Crystal & System & Method & Remark & Shortest adsorbate-surface W(ads)···H(surf) contact (non-bonded) [Å] \\
\hline
W(NtBu)2(NMe2)2 adsorbed on amorphous SiO2 with 4.1 Si-CH3 per nm² & coverage 0.34 per nm², intact & r²SCAN+rVV10 & one small patch, and a learned potential made the glass & 3.27 \\